First-principles data

L12 TiCo3 (space group Pm-3m), (111) surface, 4.1 Å film / r2SCAN meta-GGA (remark: doubtful) / calculated band gap: 0.00 eV
Ta3Ti (space group Fm-3m, No. 225) / EAM (force field) / energy of mixing from Ta and Ti in the Im-3m structure: 107.9 meV/atom
NiAg2Al3 (space group P4/mmm), neutral Al-on-Ni antisite, 24-atom cell, from the pure elements / DFT (PBE) / formation energy: 2.73 eV
In3Al2P5 (space group Imm2, No. 44), point defect V_{Al}[0], 30-site supercell / DFT (PBE) (remark: doubtful) / net spin moment of the cell: 0.480 μB / largest spin moment on one atom: 0.168 μB
AlGa2As3 (space group I-4m2, No. 119), point defect Al_{Ga}[0], 54-site supercell / HSEsol / calculated widest gap near the Fermi level: 1.512 eV / calculated gap between filled and empty levels: 1.512 eV
MgCo6Si2Ge4 (space group P-6m2, No. 187) / r2SCAN meta-GGA / volume: 12.4 Å³/atom
Hf2TiS3Se3 (space group Cm), sheet, 2 layers / HSEsol / calculated smallest direct gap: 0.975 eV
GaAl3O6 (space group R3), Sn substituting for Ga, 1 in 4 / r2SCAN meta-GGA / substitution energy: 4.01 eV